gaseous BCl2(NiPr2)⁻, doublet, anion of: dichloro(diisopropylamino)borane by ωB97X-D3(BJ) (remark: the ion is at best metastable) => Hirshfeld charge on the B atom -0.04 e, least positive Hirshfeld charge on one Cl atom -0.30 e, most positive Hirshfeld charge on one Cl atom -0.29 e, Hirshfeld charge on the diisopropylamido ligand -0.37 e, Hirshfeld spin population on the B atom 0.62, lowest Hirshfeld spin population on one Cl atom 0.10
ferroelectric LiTaO3 (R3c), Re on Ta's site, with the pure elements as reservoirs by rev-vdW-DF2 with HSE06 band edges (remark: not checked against measurements) => formation energy with Fermi level in mid gap 4.59 eV, most stable charge with Fermi level in mid gap 2 e
first intermediate in the aqueous cleavage of the Si-O bond of Si(C(CH3)3)(OH)2-OSiH3 (a cluster model of a low-k film or a silane's monolayer) by HF with H3O⁺, 3 further explicit waters, etchant at 1 mol/L, its parts already together, associative path; at this point: adduct by B3LYP-D4/C-PCM => Si-O distance (bond to the leaving group) 1.658 Å, Si-F distance (new bond) 1.714 Å, angle between the new bond and the bond to the leaving group 93 degrees
reaction Ru(C6H6)(chd)* → Ru(C6H6)* + chd* on Al-terminated RuAl(100) precovered with 22.3 Ru per nm², 1.61 nm² cell, chd: 1,3-cyclohexadiene by r2SCAN+rVV10//rev-vdW-DF2 (remark: the same calculation in rev-vdW-DF2 missed its lab check on clean surfaces' barriers; the search may have missed a lower arrangement of the layer; no saddle, and the path may rise further) => energy of the proposed path's top relative to the gas-phase reactant -5.20 eV
a-HfOF$_2$, reaction Hf* + 4 F* + 3 SiI4(g) → Hf vacancy + HfFI3(g) + 3 SiFI3(g) at a top Hf atom (originally bonded to 6 F), periodic surface cell, 1.39 nm² in area by HSE06-D3(BJ)//r2SCAN+rVV10 (remark: r2SCAN+rVV10 missed its lab check on which materials etch; one site of one small amorphous model) => overall reaction energy per atom removed 2.07 eV
InP (F-43m) with N on 3.12% of the P sites (6.1×10²⁰ cm⁻³), periodic array of neutral dopants, at the undoped r2SCAN+rVV10 lattice, no spin-orbit coupling by r²SCAN (remark: not checked against measurements) => shift of the valence band edge on doping (aligned at the host's cores) -0.025 eV, spectral weight kept by the valence band edge 97 %, share of the valence band edge on N 1.5 %, shift of the conduction band edge on doping (aligned at the host's cores) -0.399 eV, spectral weight kept by the conduction band edge 72 %, share of the conduction band edge on N 4.2 %
a-InZnO (In:Zn = 1:1), Zn atom (bonded to 4 O; 3.26 Å from the defect) at an O vacancy (charge 0; the missing O was bonded to 4 In; nearest metals In at 1.4 Å, In at 2.0 Å, In at 2.4 Å, In at 2.5 Å and Zn at 3.3 Å) by r²SCAN (remark: not checked against measurements; a learned potential made the glass; with the core hole its sign may differ) => initial-state Zn 1s binding-energy shift (relative to its element's mean in the defect-free film) 0.32 eV, initial-state Zn 1s binding-energy shift (relative to the same atom without the defect) 0.03 eV
an adatom of Cr on free-standing monolayer 1T-SnS2 by r2SCAN+rVV10 (remark: the adatom has sunk in, nearly as a split interstitial; not checked against measurements) => formation energy when neutral (from bcc Cr) 0.51 eV
AlCl/θ-CuAl$_2$(101) (Al/Cu-terminated), slab area 1.41 × 10⁻¹⁴ cm² per cell by r2SCAN+rVV10//rev-vdW-DF2 (remark: not checked against measurements) => mean adsorption energy per adsorbate (negative if bound) (0.7 per nm²) -2.39 eV, mean adsorption energy per adsorbate (negative if bound) (4.3 per nm²) -2.44 eV, mean adsorption energy per adsorbate (negative if bound) (5.7 per nm²) -2.46 eV, mean adsorption energy per adsorbate (negative if bound) (7.1 per nm²) -2.47 eV, mean adsorption energy per adsorbate (negative if bound) (8.5 per nm²) -2.43 eV, mean adsorption energy per adsorbate (negative if bound) (9.9 per nm²) -2.37 eV
A-La$_2$O$_3$, Hf dopant on a La site next to a La vacancy defect (Hf$_\text{La}$–Vac$_\text{La}$), charge -2, on the O site with 4 La at 2.37 to 2.45 Å, atom: O with 3 La at 2.29 to 2.32 Å, 2.5 Å from the defect by r²SCAN => Bader charge of O (ground state) -1.34 e, change in the Bader charge of O (from the perfect crystal) 0.02 e
dissociation step *WO(C$_2$H$_4$)Cl$_3$ → *WOCl$_3$ + *C$_2$H$_4$ on the (110) facet of W by RPBE//rev-vdW-DF2 (remark: this method puts whole depositions too far uphill) => reaction energy (each species adsorbed separately) -1.13 eV
4H-SiC, Al dopant on a Si site next to a H interstitial (Al$_\text{Si}$–H$_\text{i}$), k configuration on the Si sublattice, M(q = -1) = 1 μ_B, M(q = -2) = 0 μ_B by HSE (remark: one charge is never the lowest (negative U); the pair isn't bound at some charges) => transition level above valence band (-1/-2) 1.64 eV, transition level below conduction band (-1/-2) 1.50 eV
amorphous mixed oxide of indium, gallium and zinc in the atomic proportions 1:1:4, random atom, non-defective by r2SCAN ΔSCF (remark: not checked against measurements; a learned potential made the glass) => core-level Ga 2p binding-energy shift (relative to its element's mean in the defect-free film, mean over 12 sites) 0.00 eV, core-level Ga 2p binding-energy shift (relative to its element's mean in the defect-free film, lowest of 12 sites) -0.40 eV, core-level Ga 2p binding-energy shift (relative to its element's mean in the defect-free film, highest of 12 sites) 0.45 eV, scatter (1σ) of the core-level Ga 2p binding-energy shift (over 12 sites) 0.25 eV, core-level In 3d binding-energy shift (relative to its element's mean in the defect-free film, mean over 12 sites) -0.05 eV, core-level In 3d binding-energy shift (relative to its element's mean in the defect-free film, lowest of 12 sites) -0.31 eV
Mo diffusion along the (10-13)[1-210] symmetric tilt grain boundary in hcp Ru by RPBE (remark: the same calculation in r2SCAN missed its lab check) => energy of the substitutional Mo above the most stable state of Mo there 0.00 eV, energy of the pair of substitutional Mo and a vacancy on Ru sites above the most stable state of Mo there 1.88 eV
amorphous mixed oxide of indium, gallium and zinc in the atomic proportions 2:1:3, O atom (of a hydroxyl; neighbours Zn at 2.01 Å (which has 4 O), Zn at 2.02 Å (4 O), Zn at 2.04 Å (4 O); H at 0.979 Å; 0.98 Å from the defect) at interstitial H (charge +1; as a hydroxyl; nearest metals Zn at 2.5 Å, Zn at 2.5 Å, In at 2.7 Å, Zn at 2.7 Å and In at 3.0 Å), 1 eV broadening applied, energy calibrant: measured ZnO peak by r2SCAN with a full core hole (remark: such values missed their lab check; a learned potential made the glass) => onset of the O K-edge absorption (where the cross-section reaches 0.25 Mb) 534.15 eV, centroid of the O K-edge absorption (over 528 to 548 eV) 539.40 eV, peak energy of the O K-edge absorption (1st of 2 peaks) 536.9 eV, peak energy of the O K-edge absorption (2nd of 2 peaks) 538.7 eV
Ga7AlAs8 (F-43m), Pd on Al's site, an ordered alloy by HSE => distance from the Pd atom to its nearest neighbour, As (charge +1) 2.42 Å, displacement of the Pd atom from the lattice site (charge +1) 0.05 Å, distance from the Pd atom to its nearest neighbour, As (charge 0) 2.41 Å, displacement of the Pd atom from the lattice site (charge 0) 0.04 Å, distance from the Pd atom to its nearest neighbour, As (charge -1) 2.44 Å, displacement of the Pd atom from the lattice site (charge -1) 0.06 Å
amorphous In-Zn oxide (In:Zn = 2:1), O atom (bonded to 3 In and 1 Zn; 3.17 Å from the defect) at an O vacancy (charge +2; the missing O was bonded to 3 In and 1 Zn; nearest metals Zn at 2.0 Å, In at 2.4 Å, In at 2.5 Å, In at 2.6 Å and In at 3.3 Å) by LAK on r2SCAN geometries (remark: such values missed their lab check; a learned potential made the glass; the sign means little, as η is near 1) => quadrupole coupling C_Q of ¹⁷O 1.30 MHz
sinoite (Si$_2$N$_2$O), C dopant on a N site next to a N vacancy defect (C$_\text{N}$–Vac$_\text{N}$), charge +2, atom: C with 3 Si at 1.70 to 1.81 Å, part of the defect by r²SCAN => Bader charge of C (ground state) -2.58 e
wurtzite AlN (P6$_3$mc), Ga dopant on an Al site next to an Al vacancy defect (Ga$_\text{Al}$–Vac$_\text{Al}$), charge -1, spin 1, about C1 symmetry, nucleus: Ga with 4 N at 1.91 to 1.95 Å, part of the defect, 3.78 Å from the atom with the most spin by r2SCAN on HSE06 geometries => quadrupole coupling eQVzz/h of ⁶⁹Ga -10.6 MHz, net spin on the atom (in its Voronoi cell) -0.004 electrons
gaseous Sn(OH), name: hydroxotin by binary-encounter-Bethe (BEB) theory on G0W0 levels//ωB97X-D3(BJ) (remark: not checked against measurements) => electron energy at the peak of the ionization cross section 60 eV
HCOOH/Mo(321) with 1.2 preadsorbed C6H5C2H5 per nm², 1.67 nm² cell, PhEt: ethylbenzene by RPBE//rev-vdW-DF2 (remark: the same calculation in rev-vdW-DF2 missed its lab check on clean surfaces) => adsorption energy (negative if bound) -0.95 eV
crystalline InAs (F-43m) containing 6.25 Ca_In impurities per hundred In sites (1.1×10²¹ cm⁻³), regular array of uncharged dopant atoms, r2SCAN+rVV10-optimized cell of the undoped host, spin-orbit effects omitted by r²SCAN (remark: not checked against measurements) => shift of the valence band edge on doping (aligned at the host's cores) 0.013 eV, spectral weight kept by the valence band edge 95 %, share of the valence band edge on Ca 3.0 %, shift of the conduction band edge on doping (aligned at the host's cores) 0.267 eV, spectral weight kept by the conduction band edge 86 %, share of the conduction band edge on Ca 0.5 %
hydroxylated α-Al2O3(0001), with 5.1 terminal OH and 5.1 bridging OH per nm², recoil ejection of Al(OH) from the surface, T = 0 K, supercell area 1.37 nm², one trajectory following a 14.98 eV outward normal recoil of the whole Al(OH) species, with its Al atom 2.31 Å deeper than the topmost atom and 3 Al–O bonds to the surface by r2SCAN molecular dynamics => rise of the Al(OH) (at 6.62 fs) 0.52 Å, rise of the Al(OH) (at 13.56 fs) 1.01 Å, rise of the Al(OH) (at 23.37 fs) 1.55 Å, rise of the Al(OH) (at 35.37 fs) 2.01 Å, rise of the Al(OH) (at 54.87 fs) 2.53 Å, rise of the Al(OH) (at 80.32 fs) 3.02 Å
HfB2 (P6/mmm), W migration by the vacancy mechanism, on Hf's site, paired with a vacancy of Hf by r²SCAN (remark: not checked against measurements; may not be converged with the cell's size) => solute-vacancy binding energy (positive if they attract) 0.65 eV